DFT results

Q: What does DFT-PBEsol give for Li3Hg2In3Se3S5 (space group P1)?
A: The CBM effective mass is 0.17 mₑ.

Task: estimate the rVV10 result for HfSe2 (space group C2/m) (remark: doubtful).
Answer: CBM effective mass 0.42 mₑ

Q: What does r²SCAN+D3(BJ) give for Sn2PtS4Se2 (space group Cm, #8)?
A: The CBM effective mass is 0.77 mₑ.

Q: What does r²SCAN+D3(BJ) give for Al2TeSe4 (space group I4/m, #87)?
A: The CBM effective mass is 0.80 mₑ.

Task: estimate the r²SCAN+D3(BJ)-ATM result for SrAl2Ge2O8 (space group P-3, #147).
Answer: CBM effective mass 0.44 mₑ

Q: What does r²SCAN+rVV10+SOC give for In2SnBr2I2 (space group C2/m, #12)?
A: The CBM effective mass is 0.57 mₑ.

Q: What does DFT (LDA) give for Ca2HgI4 (space group R-3m, #166)?
A: The CBM effective mass is 0.83 mₑ.

Task: estimate the r²SCAN+D3(BJ) result for a nanosheet of HfS2 (space group R-3m, #166) (1 layer thick).
Answer: CBM effective mass 0.45 mₑ